DFT results

r2SCANh predicts that triclinic Ca$_{16}$Ge$_{15}$SiO$_{48}$ (P$\bar{1}$) has a calculated density of 5.15 g/cm³ and a formation energy with respect to competing phases of 75 meV atom⁻¹.
r2SCAN+U gives γ-CoV$_{2}$O$_{6}$ a calculated density of 4.28 g/cm³ and a formation energy with respect to competing phases of -2 meV atom⁻¹.
DFT (r2SCAN) gives rock-salt ZrN a calculated density of 7.25 g/cm³, a formation energy with respect to competing phases of 15 meV atom⁻¹, a cohesive energy per atom of 7.17 eV/atom and a density of states at the Fermi level of 0.33 per eV per atom. Measurements on it find a density of 7.09 g/cm³ (cubic, 298 K) and a cohesive energy of 7.52 eV per atom (NaCl type).
DFT (r2SCAN) gives monoclinic Ti$_{6}$Ga$_{2}$O (C2/m) (non-spin-polarized) a calculated density of 5.57 g/cm³, a cohesive energy per atom of 5.04 eV/atom and a density of states at the Fermi level of 0.706 per eV per atom.
DFT (r2SCAN) predicts that orthorhombic Fe$_{5}$Zn$_{3}$ (Cmmm) has a calculated density of 7.86 g/cm³, a formation energy with respect to competing phases of 31 meV atom⁻¹, a cohesive energy per atom of 3.45 eV/atom and a density of states at the Fermi level of 0.45 per eV per atom.
DFT (r2SCAN) gives rhombohedral Hf$_{5}$Sn$_{2}$C$_{3}$ (R$\bar{3}$m) a calculated density of 11.84 g/cm³, a formation energy with respect to competing phases of -2 meV atom⁻¹, a cohesive energy per atom of 7.02 eV/atom and a density of states at the Fermi level of 0.25 per eV per atom.
DFT (r2SCAN) gives Bi4Si3O12 (I-43d) a calculated density of 6.74 g/cm³, a formation energy with respect to competing phases of -24 meV atom⁻¹ and a cohesive energy per atom of 5.16 eV/atom. When it is measured, the density is 6.8 g/cm³ (single crystal).
r2SCAN+rVV10 gives tetragonal V$_{5}$Se$_{2}$ (I4/mmm) a calculated density of 6.25 g/cm³, a formation energy with respect to competing phases of 157 meV atom⁻¹, a cohesive energy per atom of 4.75 eV/atom and a density of states at the Fermi level of 0.79 per eV per atom.
PBE0 predicts that cubic Ca$_{7}$ScF$_{16}$ (Fm$\bar{3}$m) has a calculated density of 3.24 g/cm³ and a formation energy with respect to competing phases of 35 meV atom⁻¹.
DFT (r2SCAN) gives Sr5Ge2N6 (C2/c) a calculated density of 4.87 g/cm³, a formation energy with respect to competing phases of -21 meV atom⁻¹ and a cohesive energy per atom of 4.29 eV/atom.
DFT (r2SCAN) gives rhombohedral Fe$_{6}$AlGe (R$\bar{3}$m) a calculated density of 7.52 g/cm³, a formation energy with respect to competing phases of 50 meV atom⁻¹, a cohesive energy per atom of 4.51 eV/atom and a density of states at the Fermi level of 0.94 per eV per atom.
DFT (r2SCAN) gives hexagonal Sc$_{6}$FeSb$_{2}$ (P$\bar{6}$2m) a calculated density of 4.73 g/cm³, a formation energy with respect to competing phases of 19 meV atom⁻¹, a cohesive energy per atom of 4.38 eV/atom and a density of states at the Fermi level of 0.65 per eV per atom.
DFT (r2SCAN) gives In2WO6 (P212121) a calculated density of 7.65 g/cm³, a formation energy with respect to competing phases of 8 meV atom⁻¹ and a cohesive energy per atom of 5.36 eV/atom.
r2SCAN+rVV10 predicts that tetragonal DyScSb (P4/nmm) has a calculated density of 7.23 g/cm³, a formation energy with respect to competing phases of -62 meV atom⁻¹ and a density of states at the Fermi level of 0.63 per eV per atom.
DFT (r2SCAN) predicts that AgAl5S8 (F-43m) has a calculated density of 3.20 g/cm³, a formation energy with respect to competing phases of 27 meV atom⁻¹ and a cohesive energy per atom of 4.30 eV/atom. In experiments on Ag0.5Al2.5S4 (alloy, spinel, Fd-3m), the density is 3.26 g/cm³ (X-ray density).
DFT (r2SCAN) gives orthorhombic NbPdGe (Pnma) a calculated density of 9.49 g/cm³, a formation energy with respect to competing phases of 14 meV atom⁻¹, a cohesive energy per atom of 5.32 eV/atom and a density of states at the Fermi level of 0.56 per eV per atom.
DFT (r2SCAN) predicts that cubic TiP (F$\bar{4}$3m) has a calculated density of 3.08 g/cm³, a cohesive energy per atom of 4.67 eV/atom and a density of states at the Fermi level of 0.738 per eV per atom. In experiments on TiP (hexagonal, P63/mmc), the density is 4.08 g/cm³ (298 K).
DFT (r2SCAN) predicts that monoclinic Ba$_{12}$V$_{4}$O$_{19}$ (C2/m) has a calculated density of 5.71 g/cm³, a formation energy with respect to competing phases of 16 meV atom⁻¹, a cohesive energy per atom of 5.65 eV/atom and a density of states at the Fermi level of 0.28 per eV per atom.
HSEsol predicts that monoclinic Pb$_{7}$CdSn$_{8}$Te$_{16}$ (Cm) has a calculated density of 7.44 g/cm³ and a formation energy with respect to competing phases of 19 meV atom⁻¹.
r2SCAN+rVV10 gives trigonal BaCu$_{2}$GeS$_{4}$ (P3$_{1}$21) a calculated density of 4.58 g/cm³, a formation energy with respect to competing phases of -1 meV atom⁻¹ and a cohesive energy per atom of 4.32 eV/atom. In the lab, BaCu2GeS4 (trigonal) shows a density of 4.32 g/cm³ (experimental density).
DFT (r2SCAN) gives orthorhombic LuPSe (Pnma) a calculated density of 7.87 g/cm³, a cohesive energy per atom of 4.93 eV/atom and a density of states at the Fermi level of 0.008 per eV per atom.
DFT (r2SCAN) predicts that trigonal Sr$_{2}$RhC$_{2}$ (P$\bar{3}$m1) has a calculated density of 4.79 g/cm³, a formation energy with respect to competing phases of -56 meV atom⁻¹, a cohesive energy per atom of 5.14 eV/atom and a density of states at the Fermi level of 0.56 per eV per atom.
DFT (r2SCAN) gives orthorhombic Mn$_{3}$GaAl$_{2}$ (Cmmm) a calculated density of 5.72 g/cm³, a formation energy with respect to competing phases of 0 meV atom⁻¹, a cohesive energy per atom of 3.58 eV/atom and a density of states at the Fermi level of 0.35 per eV per atom.
DFT (r2SCAN) predicts that orthorhombic Ru$_{3}$PdAl$_{4}$ (Pmmm) has a calculated density of 8.01 g/cm³, a formation energy with respect to competing phases of 5 meV atom⁻¹, a cohesive energy per atom of 5.50 eV/atom and a density of states at the Fermi level of 0.44 per eV per atom.